Computed values

- gas-phase ion-pair formation e⁻ + AlH3(thf) → AlH3⁻ + THF⁺ + e⁻, thf: tetrahydrofuran: r2SCAN-D4//ωB97X-D3(BJ) (remark: not checked against measurements) Eth (thermochemical, 0 K) 9.44 eV
- aqueous GeCl2(OH)-OGeH3 + OH⁻ reaction (Ge–O cleavage, GeO2 cluster model), 3 further explicit waters, etchant at 1 mol/L, associative path: ωB97M-V/C-PCM//B3LYP-D4 (remark: this method missed its lab check) ΔG‡(25 °C, largest rise from reactants or any earlier minimum) 53.0 kJ mol⁻¹, log10 of the per-bond transition state theory rate in s⁻¹ at 25 °C in 1 M etchant 3.5
- single bismuth adatom on suspended monolayer MoS2 (1H polytype) without defects: r2SCAN+rVV10 (remark: this method missed its lab check) binding energy at the most stable site, relative to the free atom (positive = bound) 0.32 eV, penetration transition-state energy vs. free atom 7.34 eV, most favourable site energy per Bi atom relative to bulk Bi 2.22 eV, energy of the penetration transition state referenced to bulk Bi 9.88 eV
- sublimation 1/2 Cu2(C10H19N2)2(s) → CuC10H19N2(g) (C10H19N2 has SMILES CC(C)(C)N=C1CCC(C)(C)[N-]1), molecular crystal, space group P21/c, 2 formula units per primitive cell: rev-vdW-DF2 (remark: this method missed its lab check on differences between like compounds) vibrational zero-point energy of the vapour relative to the solid -7.0 kJ mol⁻¹
- β-Ga2O3 (space group #12), O-site C neighboring O-site C, in its lowest form at each charge: DFT-r2SCAN (remark: not checked against measurements) relaxation volume in charge state -1 with the Fermi level at the valence band maximum 8.3 Å³, relaxation volume in charge state -1 with the Fermi level at the conduction band minimum 1.1 Å³
- bixbyite In2O3 (space group #206), In-site Fe, charge +2, spin 3/2, on the In site with 6 O at a mean 2.18 Å, about S6 symmetry, nucleus: Fe with 6 O at 1.91 Å, part of the defect and with the most spin: r2SCAN on HSE06 geometries net unpaired spin inside the atomic Voronoi polyhedron 2.796 electrons
- excess fluorine atom in a-Mo2C, in one cell, at the highest saddle of the easiest endless path, with nearby atoms Mo 2.09, Mo 2.16, Mo 2.20, Mo 2.44, Mo 2.55 Å away, without zero-point energy: RPBE on rescaled r2SCAN geometries (remark: not checked against measurements; for H in metallic glasses such barriers are mostly above the measured ones; a learned potential made the glass) Ea,perm (per atom, vs. F2 gas) 0.82 eV, activation energy for diffusion Qd 2.15 eV
- ClF3 on fluorinated wurtzite ZnO(10-10) with 11.9 F/nm², coverage 0.75 per nm², reacted: split into F2Cl (on O and Zn) and F (on Zn), 1 Cl-F bond opened: RPBE-D3//r2SCAN+rVV10 (remark: not checked against measurements; the surface is metastable, as it has a lower form; other products may be lower) reactive adsorption energy from the gas (negative if exothermic) -0.63 eV
- cluster of 5 Ag atoms on the bare InP(110) surface, unreacted with the surface: rev-vdW-DF2 (remark: the same calculation in r2SCAN+rVV10 missed its lab check; may include a change of the surface itself; rests on an intact structure that is metastable against reacting with the surface; the flat form isn't level) energy of the heaped or upright form less the flat-lying form 0.38 eV
- reaction AlH3(N(CH3)3)* → AlH2(N(CH3)3)* + H* on Al-terminated θ-CuAl2(001): harmonic transition-state theory on r2SCAN+rVV10//rev-vdW-DF2 (remark: the same calculation in rev-vdW-DF2 missed its lab check on barriers) decadic logarithm of the forward rate coefficient in s⁻¹ at 200 °C 7.0, decadic logarithm of the forward rate coefficient in s⁻¹ at 300 °C 8.2, decadic logarithm of the forward rate coefficient in s⁻¹ at 400 °C 9.0, log10 of the backward rate constant in site⁻¹ s⁻¹ at 300 °C and unit coverages 11.0, log10 of the reaction probability per gas-surface collision at 300 °C 0.0
- solid Ta(NEt2)5, molecular crystal, space group P1, 3 formula units per primitive cell, hypothetical packing copied from the Nb analogue: r2SCAN+rVV10//rev-vdW-DF2 (remark: the same calculation in rev-vdW-DF2 missed its lab check on differences between like compounds) electronic energy change on sublimation (no vibrational terms) 145.1 kJ mol⁻¹, estimated sublimation enthalpy ΔH_sub at 298 K (static ΔE_sub − 2RT) 140.1 kJ mol⁻¹
- short-circuited Ag(001)/PbZr0.5Ti0.5O3(001)/Ag(001) capacitor with a tetragonal P4mm film, 17 cation planes thick, ending in (Zr,Ti)O2, ordered alloy, fcc Ag strained to fit the film, abrupt single-domain model: r2SCAN+rVV10 (remark: not checked against measurements; sensitive to the k-mesh; a band edge is near the Fermi level in r2SCAN+rVV10, so carriers may spill into the film) electric displacement field at the center of the film 70.4 μC/cm²
- HfZrO4 (space group Pc), Rh on Hf's site, polar orthorhombic phase, Hf and Zr in alternate (001) planes, charge -3, atom: Rh with 4 O at 2.00 to 2.08 Å and 2 Zr at 2.74 to 2.85 Å, part of the defect: DFT-r2SCAN ground-state Bader charge of Rh 0.62 e
- gas-phase dissociation SnH2(tBu)⁻ → SnH(tBu)⁻ + H: ωB97M-V//ωB97X-D3(BJ) (remark: not checked against measurements) D(0 K) 2.82 eV
- Ga–CF3 bond cleavage in gas-phase Ga(CF3): CCSD(T)//ωB97X-D3(BJ) (remark: not checked against measurements) bond cleavage energy at 0 K 2.80 eV
- non-crystalline SiO2 with 4.1 surface OH groups per square nanometer, tricarbonyl(cycloheptatriene)molybdenum adsorbed on a full inhibitor layer of trimethoxy(propyl)silane (bound by Si(nPr)(OMe)3 + H* → SiC5H13O2* + CH4O; 2.8 per nm²), 1.45 nm² cell: transition-state theory on ωB97M-V//r2SCAN+rVV10 (remark: not checked against measurements; one patch of a glass that a learned potential made; the slab has a lower form; with estimated vibrations) log10 of the molecular desorption rate constant in s⁻¹ at 150 °C 11.6, log10 of the molecular desorption rate constant in s⁻¹ at 250 °C 12.8
- amorphous In-Zn oxide (In:Zn = 2:1), Zn atom (neighbours O at 1.86, 1.99, 2.00 and 2.03 Å; H at 1.80 Å; nearest metal Zn at 3.00 Å; 1.8 Å from the defect) at an O vacancy holding two H (charge +1; as two H on metals; the missing O was bonded to 3 In and 1 Zn; nearest metals In at 2.2 Å, In at 2.2 Å, In at 2.5 Å, Zn at 2.6 Å and In at 3.3 Å): DFT-r2SCAN (remark: a learned potential made the glass; the structure isn't a minimum in HSE06; the isotropic part lacks core polarization; this form is never the stable one in HSE06) a_iso(⁶⁷Zn) -63.5 MHz, ⁶⁷Zn HFC tensor principal value of least magnitude -51.4 MHz, intermediate-magnitude principal value of the ⁶⁷Zn hyperfine tensor -54.9 MHz, principal ⁶⁷Zn HFCC (largest in magnitude) -84.1 MHz
- aqueous-phase reaction of H2O with Si(SiH3)2(OH)-SiH3 (Si cluster model) that breaks the Si-Si bond, 2 further explicit waters, in pure water, an alternative to the lowest path found, associative path: ωB97M-V/SMD//B3LYP-D4 (remark: this method missed its lab check) ΔG‡(25 °C, largest rise from reactants or any earlier minimum) 120.0 kJ mol⁻¹
- Mg2Tl (space group #189), r2SCAN structure: r2SCAN + Boltzmann transport with a constant mean free path (remark: not checked against measurements) Δρ⊥/ρ0 (orbital, averaged over three axes, Bλ = 100 T·nm) 2.7 %, Δρ⊥/ρ0 (orbital, averaged over three axes, Bλ = 1000 T·nm) 54 %, longitudinal orbital magnetoresistance Δρ/ρ at Bℓ = 100 T nm, averaged over three axes 0.86 %, longitudinal orbital magnetoresistance Δρ/ρ at Bℓ = 1000 T nm, averaged over three axes 14 %
- 2H-MoTe2 (P63/mmc) with Nb on 12.5% of the Mo sites (1.6×10²¹ cm⁻³), bulk layered crystal, periodic array of neutral dopants, at the undoped r2SCAN+rVV10 lattice, site symmetry -6m2: r2SCAN+rVV10 (remark: not checked against measurements; the moment in the relaxation may come from a coarse k-mesh) total magnetic moment per dopant 0.10 Bohr magnetons
- fluorosilicate glass (SiOF) with 7 atomic percent fluorine (model composition Si36F8O68), one Xe atom: r2SCAN on r2SCAN+rVV10 geometries (remark: not checked against measurements; the glass is a bond-switching model) insertion energy at the most favorable site (from the gas phase, negative when bound, median across 5 cells) 0.06 eV
- reaction iPr-amd* → CH3CH(CH3)NC(CH2)NCH(CH3)CH3* + H* on Ni/Si-terminated NiSi(111), iPr-amd: N,N'-diisopropylacetamidinate: RPBE//rev-vdW-DF2 Ea from the adsorbed reactant 1.21 eV
- the reactant complex of the gas-phase protolysis IrCl3 + CH3OH → Ir(CH3O)Cl2 + HCl, triplet: PW6B95-D3(BJ)//ωB97X-D3(BJ) (remark: not checked against measurements; strong spin-orbit coupling is left out) ΔH(298 K) relative to separated reactants -115.9 kJ mol⁻¹
- (100) surface of Si0.5Ge0.5 in the 2×1 reconstruction with one H at each end of every dimer, etch step (*Ge)2(*GeH)Si(OH) + H2O(g) + H2O(g) → (*Ge)2Si(OH)2 + *GeH2 + H2O(g) (H2O breaking the Si-Ge dimer bond, with a second H2O as the proton's relay), at the Si that starts bonded to O at 1.66, Ge at 2.39, Ge at 2.39 and Ge at 2.46 Å, whose 2.46 Å bond breaks, 1.22 nm² cell: HSE06-D3(BJ)//r2SCAN+rVV10 (remark: r2SCAN+rVV10 missed its lab check on barriers; one random arrangement of the alloy) activation energy Ea with respect to the adsorbed reactant state 1.05 eV, E(TS) − E(separated reactants) 0.19 eV, reverse activation barrier with respect to the adsorbed final state 1.27 eV
- (In, Nb) co-doped monoclinic Hf0.5Zr0.5O2 (P21/c) with 12.5% In and 12.5% Nb on the cation sites, stress-free, one quasi-random Hf12Zr12In4Nb4O64 cell: DFT-r2SCAN (remark: not checked against measurements) shortest pseudocubic lattice parameter 5.126 angstrom, intermediate-length cell edge in the pseudocubic setting 5.187 angstrom, longest pseudocubic axis 5.319 angstrom
- bare C54-TiSi2(001), surface Ti atom (bonded to 7 Si, and to N of the adsorbate; level with the adsorbate-free surface's top heavy atom) beside intact adsorbed aniline, coverage 0.64 per nm²: PBEsol ΔSCF on r2SCAN+rVV10 geometries (remark: its lab check passed, but had no case like this; the thin slab distorts; the surface is metastable, as it has a lower form; its calibration, in a metal, may not carry over; a bond of the surface opens) Fermi-referenced Ti 2p3/2 XPS binding energy calibrated to a single measured peak 453.88 eV
- one Mo atom on a free-standing trigonal-prismatic (1H) WS2 monolayer with two adjacent S top-bottom pairs missing, at its deepest site: r2SCAN+rVV10 Hirshfeld atomic spin moment, Mo 0.00 Bohr magnetons, total magnetic moment 0 Bohr magnetons
- gaseous SiMeCl2, name: dichloro(methyl)silicon: ωB97M-V without VV10//ωB97X-D3(BJ) (remark: not checked against measurements) mean static electronic polarizability ⟨α⟩ 10.4 Å³
- Si(100)-2×1 surface saturated with H–Si–Si–OH dimers, all oriented the same way within a row, N atom (in C11H24N3Zr; bonded to 2 C and Zr; accepting an H bond from O; one of 2 alike) of reacted ZrCp(NMe2)3 (turned into C11H24N3Zr (with H from the slab, on O)), coverage 0.85 per nm²: HSE06 ΔSCF on r2SCAN+rVV10 geometries (remark: not checked against measurements; other products may be lower) N 1s XPS peak shift on the binding-energy scale, referenced to the N site bonded to 2 C and Zr in the gas-phase ZrCp(NMe2)3 precursor -0.75 eV
- freestanding HfO2 membrane with (001) faces and 3 cation layers, derived from the monoclinic P21/c polymorph, bare: r2SCAN+rVV10 (remark: not checked against measurements; it may have no barrier to the lower form; only metastable) surface formation energy (mean of both faces) 2.24 J m-2, ΔE vs. bulk monoclinic (P21/c) 1228.0 meV per cation, ΔE above the lowest-energy configuration found for the same film 173 meV per cation, magnitude of the vacuum potential step across the slab 0.24 eV
- O-doped Σ9 (221)[1-10] symmetric tilt grain boundary in fcc Rh, interstitial, 2.31 solute atoms per nm²: LAK + Landauer transport (remark: the same calculation in r2SCAN missed its lab check on pure metals' clean boundaries; may not be converged) RA_doped − RA_clean 0.055 fΩ m², specific resistance 0.452 fΩ m², mean reflection coefficient for electrons 50.7 %, ballistic Landauer conductance per unit area 1.122 ×10¹⁵ S/m²
- amorphous 1:1:2 indium-gallium-zinc oxide, O atom (bonded to 1 In and 3 Zn at 1.92 to 2.31 Å), defect-free, quenched sample 3: DFT-r2SCAN (remark: such values missed their lab check; a learned potential made the glass) ¹⁷O QCC (C_Q) -1.18 MHz, ηQ 0.58